r2SCAN run on Nb2Mn4Ga3C3 (C2/c) finished: field gradient Vzz (Nb) = -0.85 ×10²¹ V/m², field gradient's asymmetry (Nb) = 0.88, quadrupole coupling size (Nb) = 6.61 MHz, highest NQR line (Nb) = 1.03 MHz